First-principles data

According to r2SCAN+rVV10, Si/Ti co-doped tetragonal HfO2 (P42/nmc) with 3.12% Si and 3.12% Ti on the cation sites (fully relaxed, single Hf30SiTiO64 SQS) (remark: not checked against measurements; the tetragonal cell is distorted, and is tetragonal only on average) has a mean optical dielectric constant of 4.74.
According to CCSD(T)//ωB97X-D3(BJ), the gas-phase dissociation GaCl2(SMe) → GaCl(SMe) + Cl (remark: not checked against measurements) has a bond dissociation energy at 0 K of 4.26 eV.
At the ωB97M-V//ωB97X-D3(BJ) level, gaseous Mo(OMe)3 (name: trimethoxomolybdenum) shows a Mo(4d) character of the hole left by vertical ionisation of 77 %, an O(2p) character of the hole left by vertical ionisation of 16 % and a root-mean-square orbital radius r_rms of the electron removed by vertical ionization of 1.4 Å.
At the r2SCAN level, a Zn atom (bonded to 6 O; 3.95 Å from the defect) at an O vacancy (charge 0; the missing O was bonded to 2 In and 1 Ga; nearest metals Ga at 1.8 Å, In at 1.8 Å, In at 2.7 Å, Ga at 2.9 Å and Zn at 3.3 Å) in a-InGaZnO4 at a low density of 5.53 g/cm³ (remark: not checked against measurements; a learned potential made the glass; with the core hole its sign may differ) shows an initial-state Zn 1s binding energy relative to the average for zinc in the defect-free film of -0.92 eV and a ΔEB(Zn 1s, initial state) with respect to the same site in the defect-free cell of -0.20 eV.
According to r2SCAN+rVV10, a w-ZnO(0001) capacitor (Pd(111) electrodes, shorted, V = 0) (8 cation layers thick, fcc Pd strained to match the film, abrupt interfaces, single domain) (remark: not checked against measurements; a band edge is near the Fermi level in r2SCAN+rVV10, so carriers may spill into the film) has an out-of-plane polarization at the film center normalized to the bulk value of 100 %.
At the LC-ωPBE-D3(BJ)/SMD//B3LYP-D4 with no outer waters and a literature proton hydration energy level, the aqueous equilibrium [Sb(OH)3] + HSO4⁻ + H⁺ ⇌ [Sb(SO4)(OH)(H2O)2] (ligand, in any protonation state: sulfate) (remark: not checked against measurements, and ωB97M-V/SMD's mean absolute error on binding constants is 8.1 log units) shows a log10(Keq) at T = 25 °C of -2.7.
According to PBEsol, NaCl-type MgO (R-3m film, (111) orientation, epitaxially clamped to VN) (remark: not checked against measurements) has a lowest optical phonon frequency at q = 0 (16-atom cell, no non-analytic correction) of 290 cm⁻¹ and a highest Γ-point optical phonon frequency (16-atom cell, without LO-TO splitting) of 597 cm⁻¹.
At the r2SCAN level, Sc at the Σ11 (113) symmetric tilt boundary about [1-10] in fcc Cu (substitutional solute on the Cu site, 4.72 atoms nm⁻²) shows a shortest Sc–Cu interatomic distance of 2.53 Å, a Bader charge on the scandium solute of 1.55 e and an increase in normal expansion over the pure, solute-free grain boundary of 0.34 Å.
At the ωB97X-V level, an intermediate minimum on the potential energy surface for the gas-phase ligand exchange Co(CH2CHCH2)(CO)3 + AlH3 → CoH(CO)3 + AlH2(CH2CHCH2) (singlet state, off-pathway, with both old and new bonds present) shows a Co-C internuclear distance for the bond broken in going from reactants to products of 2.05 Å, a Mayer bond order of the reaction's scissile Co–C bond of 0.89, an Al-H internuclear distance for the bond broken in going from reactants to products of 1.85 Å, a Mayer bond order of the reaction's scissile Al–H bond of 0.38, a Co–H distance (bond formed in the reaction) of 1.53 Å and a Co-H MBO (bond formed on reaction) of 0.51.
At the PBEsol ΔSCF on r2SCAN+rVV10 geometries level, a surface O atom (bonded to Si, and to Al of the adsorbate; 0.3 Å below the adsorbate-free surface's top heavy atom) beside the adsorbed product of the step O-AlEt2* + H2O → O-AlEt(OH)* + C2H6 (earlier: AlEt3 monomer binds at O-H and loses Et as C2H6) on α-cristobalite SiO2(101) with 4.9 single silanols per nm² (coverage 0.61 per nm²) (remark: its lab check passed, but had no case like this; the product may have lower forms) shows an O 1s core-level binding energy (CLBE, from the surface's pre-adsorption vacuum level, aligned to one measured peak) of 536.77 eV and an O 1s relative binding energy (substrate line set to zero) of -1.17 eV.
At the RPBE//rev-vdW-DF2 level, cyclo[C(CHCH3)CHCHCHCH](ads) + O(ads) → cyclo[C(CHCH2)CHCHCHCH](ads) + OH(ads) on Ir(111) (remark: a lower path, on which other bonds change too, may exist) shows a barrier height from the separately adsorbed reactants of 1.62 eV.
According to r2SCAN+rVV10, W6 cluster on defective freestanding 1L-MoS2, with 1 of every 16 top-face S atoms missing (most favorable lying-down configuration) (remark: the flat form isn't level) has a minimum W-W interatomic distance in the cluster of 2.32 Å, a distance to the nearest surface S atom of 2.40 Å, a total Bader charge of the cluster of 2.06 e, a μ_spin(cluster), Hirshfeld of 0.1 μB and an E_adh (vs. isolated cluster at its as-adsorbed geometry, positive if bound) of 8.94 eV.